First-principles data

K2CuAgHf2S6 [Amm2, No. 38] was studied in DFT-LDA, where its calculated E_g equals 0.78 eV.
Within MACE-MPA-0 (machine-learned potential), a Mn_Ti center (next to 2 Ge, 2 Mo, 3 Si and 4 Ti) in Ti5Mo5Ge3Si3 [Cm, No. 8] (1 in 10) is found to have an energy of substitution of 1.42 eV.